Simulation summary

* SiCl$_4$ adsorbed on hydroxylated m-HfO$_2$($\bar{1}$11), 2.3 terminal + 2.3 bridging OH nm⁻², coverage 0.76 per nm², reacted: split into SiCl3 (on Hf and O) and Cl (on Hf), 1 Si-Cl bond opened: r²SCAN+rVV10 (remark: not checked against measurements; other products may be lower) reaction energy for chemisorption from the gas, with reaction at the surface (negative = exothermic) -2.70 eV